cubic Al3Zr (space group Pm-3m), antisite disorder, long-range order parameter 0.74, where 1 is ordered and 0 random
functional: PBEsol
typical nearest-neighbour Zr–Zr separation: 3.01 angstrom
typical distance d(Zr–Al) to the closest Al atom: 2.84 angstrom
typical nearest-neighbour Al–Al separation: 2.84 angstrom